Simulation summary

Crystal & Symmetry & Case & Functional & Result \\
\hline
Hg$_{5}$SSe$_{2}$Te$_{2}$ & R3m & - & PET-OMAD-S (machine-learned potential) & lowest optical phonon at the zone centre (negative if imaginary) 13.87 cm⁻¹ \\
Te$_{3}$MoO$_{12}$ & Im$\bar{3}$m & - & GGA-PBE & mean electron effective mass 0.31 electron masses \\
NbReS$_{4}$ & - & ultrathin sheet, +2.4% in-plane biaxial strain & HSE06@PBE & calculated smallest direct gap 1.883 eV \\
SnGeSi2O8 & P2/m & +0.75% biaxial strain in the (001) plane & LDA & mean electron effective mass 0.31 electron masses \\
CdZnCl2Br2 & Cm & +3% biaxial strain in the (100) plane, other dimensions held & r2SCAN+D3(BJ) & mean distance to the nearest neighbour 2.576 Å; shortest distance from Zn to its first shell of neighbours 2.473 Å; longest distance from Zn to its first shell of neighbours 2.666 Å \\
SnSi5Ge6 & C2 & +2% biaxial strain in the (010) plane & PET-MAD-S 1.6 (machine-learned potential) & lowest optical phonon at the zone centre (negative if imaginary) 83.04 cm⁻¹ \\
ZrNbSi$_{4}$ & F222 & - & PET-OMat-S (machine-learned potential) & bulk modulus 143 GPa \\
SrV$_{2}$Sb$_{2}$O$_{7}$ & R32 & - & PBE+U & lattice constant a 5.612 Å; lattice constant c 24.34 Å \\
orthorhombic RuPtNiSi6 & Imm2, no. 44 & - & RPBE & volume 15.2 Å³ per atom \\
InScZnO4 & R3m & +2% uniaxial strain along [11-20], other dimensions held & SevenNet-l3i5 (machine-learned potential) & energy relative to the unstrained cell 3.536 meV/atom; uniaxial stress, positive in tension 4.253 GPa \\
HfZr$_{5}$N$_{6}$ & P2/m & biaxial ε$_{∥}$ = +2.4%, (001) plane & PET-OMat-S (machine-learned potential) & energy relative to the unstrained cell 16.47 meV/atom; mean in-plane stress, positive in tension 9.162 GPa \\
LiNbS$_{3}$ & R$\bar{3}$ & uniaxial strain ∥ [1$\bar{1}$00]: +1.5%, transverse dimensions constant & GGA-PBEsol & mean distance to the nearest neighbour 2.370 Å; shortest distance from S to its first shell of neighbours 2.330 Å; longest distance from S to its first shell of neighbours 2.630 Å \\